Calculated properties

Calculations on TaNbCu3Al3 in P4mm (biaxially strained by +1.5% in the (001) plane) with PET-OMAD-S (machine-learned potential) yield a volume of 14.7 Å^3/atom. With DFT-LDA, we obtain for ZrPbO4 in Cmmm (at the lattice parameters of ZrSnO4) a computed E_gap of 1.38 eV. With r²SCAN+SOC, we obtain for Na2Rh in Fm-3m (P = 4 GPa) a net magnetization of 0.03 μB/atom. With DFT-LDA, we obtain for PtIr2Cu3 in P-6m2 a density of states within about 0.2 eV of the Fermi energy of 1.050 states/eV per atom. With GGA-PBEsol, we obtain for Ni2AlSi2 in P-3m1 a density of states within about 0.2 eV of the Fermi energy of 0.282 states/eV per atom. With r²SCAN, we obtain for Hf3Pt2 in P-3m1 a formation energy from the elements of -0.78 eV per atom. With LDA (VWN), we obtain for HfZr4Ag in P4/mmm a density of states within about 0.2 eV of the Fermi energy of 1.143 states/eV per atom. With r²SCAN, we obtain for Ta3Pt in Pm-3n a density of states within about 0.2 eV of the Fermi energy of 1.176 states/eV per atom. Calculations on BeCuAlSe3 in Cm with GGA-PBEsol yield a GH of 34.57 GPa, a polycrystalline Young's modulus (Hill) of 89.81 GPa, a Hill-averaged Poisson ratio of 0.299, a longitudinal sound velocity vl (polycrystalline) of 5.064 km s⁻¹ and a transverse elastic wave velocity in the polycrystal of 2.712 km s⁻¹. With SOGGA, we obtain for Hf3Ru2Pt in P4/mmm a formation energy from the elements of -0.81 eV per atom. Calculations on Mg2Hf3GeO10 in Cm with GGA-PBEsol yield a GH of 65.14 GPa, a polycrystalline Young's modulus (Hill) of 171.4 GPa, a highest Gamma-point phonon wavenumber of the calculated cell of 749.8 cm^-1, an energy of mixing ΔE_mix (reference states: MgGe2O5 and MgHf2O5, both in space group Cmcm) of 25.84 meV/atom, a Hill-averaged Poisson ratio of 0.315 and a longitudinal sound velocity vl (polycrystalline) of 5.997 km s⁻¹. Calculations on IrAl3 in P2/c with GGA-PBEsol yield a density of states within about 0.2 eV of the Fermi energy of 0.286 states/eV per atom.